Within r2SCAN, an O atom (bonded to 2 In and 2 Zn; 2.63 Å from the defect) at an O vacancy holding two H (charge 0; as two H on metals; the missing O was bonded to 1 In and 2 Ga; nearest metals Ga at 2.0 Å, Ga at 2.0 Å, In at 2.4 Å, Zn at 2.9 Å and Zn at 3.0 Å) in InGaZnO<sub>4</sub> in the amorphous state (remark: such values missed their lab check; a learned potential made the glass) is found to have a C_Q(¹⁷O) of 1.73 MHz and a quadrupolar asymmetry parameter η<sub>Q</sub> of 0.50.